DFT results

With WC, we obtain for TaMo2 (I4/mmm) a density of states within about 0.2 eV of the Fermi energy of 0.423 states/eV per atom and an average electron speed at the Fermi level of 8.111 10⁵ m/s. In experiments on InP (F-43m), the shear modulus is 34 GPa, the Young's modulus is 89 GPa, the C11 is 102.2 GPa (single crystal, 298 K), the C12 is 56.1 GPa (298 K), the C44 is 46 GPa (cubic ZnS structure) and the Poisson's ratio is 0.37 (zincblende, single crystal, 300 K, stress and strain within (111) plane, derived from measured elastic constants, ultrasound velocity). Calculations on indium phosphide (InP) with GGA-PBEsol yield a GH of 31.99 GPa, an E_VRH of 82.64 GPa, a C11 of 93.25 GPa, a C12 of 52.50 GPa, a C44 of 43.30 GPa and a Poisson's ratio (Voigt–Reuss–Hill average) of 0.292. Calculations on InGaAlP3 (P3m1) with LDA yield a calculated energy band gap of 0.98 eV. Calculations on GeO2 (I41/amd) with GGA-PBE yield an energy difference ΔE vs. the rutile-type polymorph of 53.32 meV per atom.